Computed values

Within HSEsol, ordered Al<sub>2</sub>Te<sub>0.5</sub>S<sub>2.5</sub> (Imm2, #44) is found to have a theoretical band gap of 3.40 eV.
Ta3ReS6 (P6_322, #182) was studied in r2SCAN, where its bulk modulus equals 124 GPa.
Within r2SCAN, Ca<sub>12</sub>Ni<sub>2</sub>Sn<sub>3</sub> (I4/mmm, #139) is found to have a net magnetic moment of 0.00 μB per atom.
cesium orthovanadate (Pmn2<sub>1</sub>, #31) was studied in PBE, where its formation energy equals -2.13 eV per atom.
Within r2SCAN+rVV10, CsScSi<sub>2</sub>O<sub>5</sub>(OH)<sub>2</sub> (P2<sub>1</sub>, #4) is found to have a formation energy of -2.66 eV per atom.
MgMnS2 (P-6m2) was studied in r2SCAN+rVV10, where its density equals 3.44 g/cm³, its energy above competing phases equals 22 meV/atom and its cohesive energy equals 4.24 eV/atom.
Within PBEsol, Zr3Ti2Sn3C (P63/mcm) is found to have a net magnetic moment of 0.00 μB per atom.
Within diffusion Monte Carlo on cohesion (with LDA's fixed nodes, against r2SCAN), Be<sub>2</sub>(BO<sub>3</sub>)F (R32, #155) is found to have a correction by diffusion Monte Carlo to the cohesive energy of -0.09 eV per atom.